Calculated properties

Formula, System, Method, Remark, Nuclear quadrupole interaction constant C_Q(¹¹⁵In) [MHz], Quadrupolar asymmetry
"a-InGaZnO₄ (low density, 5.24 g/cc)", "In atom (bonded to 4 O; to 5 O without the defect; 2.19 Å from the defect) at an O vacancy (charge 0; the missing O was bonded to 2 In and 2 Zn; nearest metals In at 1.8 Å, In at 2.2 Å, Zn at 2.5 Å and Zn at 2.6 Å)", DFT (r2SCAN), "such values missed their lab check, which had only other elements; a learned potential made the glass", -152, 0.89